formula  space group  functional  result
Cu2Au3In  Cmmm  r2SCAN meta-GGA  mean atoms-in-molecules (AIM) charge on Cu 0.35 e; mean atoms-in-molecules (AIM) charge on Au -0.50 e; mean atoms-in-molecules (AIM) charge on In 0.80 e
monoclinic Br6K3U  P21/c  r2SCAN+U  mean atoms-in-molecules (AIM) charge on K 0.86 e; mean atoms-in-molecules (AIM) charge on U 2.03 e; mean atoms-in-molecules (AIM) charge on Br -0.77 e
monoclinic H7IrRb2  C2/c  r2SCAN meta-GGA  mean atoms-in-molecules (AIM) charge on Rb 0.84 e; mean atoms-in-molecules (AIM) charge on Ir 0.29 e; mean atoms-in-molecules (AIM) charge on H -0.28 e
monoclinic Ca3O14Si4Ti2  C2/c  r2SCAN+U  mean atoms-in-molecules (AIM) charge on Ca 1.65 e; mean atoms-in-molecules (AIM) charge on Ti 2.05 e; mean atoms-in-molecules (AIM) charge on Si 3.31 e; mean atoms-in-molecules (AIM) charge on O -1.59 e
tetragonal Rh3RuZr4  I4/mmm  r2SCAN meta-GGA  mean atoms-in-molecules (AIM) charge on Zr 1.56 e; mean atoms-in-molecules (AIM) charge on Ru -1.54 e; mean atoms-in-molecules (AIM) charge on Rh -1.57 e
trigonal Cd2Cs3F9Hg  P-3m1  r2SCAN meta-GGA  mean atoms-in-molecules (AIM) charge on Cs 0.92 e; mean atoms-in-molecules (AIM) charge on Hg 1.31 e; mean atoms-in-molecules (AIM) charge on Cd 1.50 e; mean atoms-in-molecules (AIM) charge on F -0.78 e
cubic Bi4Ir6O19  I23  r2SCAN meta-GGA  mean atoms-in-molecules (AIM) charge on Bi 2.04 e; mean atoms-in-molecules (AIM) charge on Ir 1.86 e; mean atoms-in-molecules (AIM) charge on O -1.02 e
AcScPuO6  P-31c  r2SCAN+U  mean atoms-in-molecules (AIM) charge on Sc 2.09 e; mean atoms-in-molecules (AIM) charge on Ac 2.41 e; mean atoms-in-molecules (AIM) charge on Pu 2.66 e; mean atoms-in-molecules (AIM) charge on O -1.19 e
tetragonal Bi2Ca2OSr2  I4/mmm  r2SCAN+rVV10  mean atoms-in-molecules (AIM) charge on Sr 1.41 e; mean atoms-in-molecules (AIM) charge on Ca 1.40 e; mean atoms-in-molecules (AIM) charge on Bi -2.03 e; mean atoms-in-molecules (AIM) charge on O -1.56 e
monoclinic Cl12Li2Sn5  C2/m  r2SCAN+rVV10  mean atoms-in-molecules (AIM) charge on Li 0.91 e; mean atoms-in-molecules (AIM) charge on Sn 1.36 e; mean atoms-in-molecules (AIM) charge on Cl -0.72 e
cubic Fe4IrW  F-43m  r2SCAN meta-GGA  mean atoms-in-molecules (AIM) charge on W 0.68 e; mean atoms-in-molecules (AIM) charge on Fe 0.08 e; mean atoms-in-molecules (AIM) charge on Ir -1.01 e
Ni3CoSe6  R3  r2SCAN meta-GGA  mean atoms-in-molecules (AIM) charge on Ni 0.52 e; mean atoms-in-molecules (AIM) charge on Co 0.58 e; mean atoms-in-molecules (AIM) charge on Se -0.35 e